First-principles data

## Ni2ZrSi2 (I4/mmm), -2% isotropic strain within the (100) plane
HSE12 results
density of states within about 0.2 eV of the Fermi level: 0.304 states/eV per atom
energy relative to the unstrained cell: 11.36 meV/atom
mean in-plane stress, positive in tension: -6.962 GPa

## HfRuNiSi2 (Cccm)
PBEsol results
density of states within about 0.2 eV of the Fermi level: 0.417 states/eV per atom

## Pt4YCa3 (I4/mmm), uniaxial strain ε = +1.5% along [001]
HSE06 results
density of states within about 0.2 eV of the Fermi level: 0.267 states/eV per atom
energy relative to the unstrained cell: 1.195 meV/atom
uniaxial stress, positive in tension: 1.284 GPa

## BiAu2Sr2 (P4/mbm)
PBEsol results
density of states within about 0.2 eV of the Fermi level: 0.509 states/eV per atom
energy relative to the Cmmm structure: 58.51 meV/atom